crystal  symmetry  case  method  remark  result
SiGe (10-10) surface  R-3m, #166  H-capped slab of thickness 6.9 Å  r2SCAN  doubtful: it includes the strain energy of another functional's geometry  surface energy referenced to the bulk and molecular H2 0.346 J/m2
indium(III) nitride (InN)  -  (10-10) surface plane, 9.2-Å-thick slab  r2SCAN  -  average nearest-neighbor distance ⟨d_NN⟩ 2.096 Å; vertical distance between the film's topmost and bottommost nuclei 7.162 Å; minimum nearest-neighbour distance 2.042 Å
NbSnS2  P63/mmc, #194  point defect Mn_Sn, sublattice concentration 1/8  HSEsol  -  total spin moment m_s of the cell 3.063 μB; largest local magnetic moment (spin contribution) 4.470 μB
RuNiGe4  R-3m, #166  point defect Ge_Ni (q = 0), 24-atom simulation cell  PBEsol  -  DOS within ~0.4 eV of E_F 0.455 states/eV per atom